Computed values

Formula; System; Method; Remark; Energy cost of desorbing the gaseous product from the surface [eV]
hydroxylated (101) surface of α-cristobalite SiO2, 4.9 OH nm⁻², all single silanols; "reaction O-Hf(NEtMe)3* + MeNH2 → O-Hf(NHMe)(NEtMe)2* + HNEtMe (co-reactant's ligand exchange; following O-H* + Hf(NEtMe)4 → O-Hf(NEtMe)3* + HNEtMe; the grafted Hf is bonded to one O and one OH of the surface), 1.63 nm² cell"; rev-vdW-DF2//r²SCAN+rVV10; "not checked against measurements; includes a rearrangement after desorption; other bonds change too"; -0.45